Calculated properties

HISS predicts that P occupying a lattice site of Si with additional H near the interface between a film of SiO2 and its Si(001) substrate (3.7 Å from interface 1 on the Si side) (remark: one site in one model; shallow levels aren't counted; its depth differs with its charge) has a stable charge state at the Si VBM of 2 e and a defect charge state with the Fermi level at the Si conduction band edge of 0.00 e.
TASK gives Si DB with Si_2O backbonding near the HfSiO4/Si(001) interface (interface 1 (HfSiO4 on the upper Si(001) face), 0.7 Å into the Si) (remark: one site in one model; shallow levels aren't counted) a stable charge state at the Si VBM of 1 e and a defect charge state with the Fermi level at the Si conduction band edge of -1 e.
DFT (r2SCAN) predicts that an O vacancy with added 2 H near the interface of HfO2 on Si(001) (0.3 Å into the amorphous HfO2 from interface 1, the upper (001) face of Si against HfO2) (remark: one site in one model; shallow levels aren't counted; the passivant doesn't stay bonded at the defect; its depth differs with its charge) has a stable charge state at the Si VBM of 2 e and a defect charge state with the Fermi level at the Si conduction band edge of 0.00 e.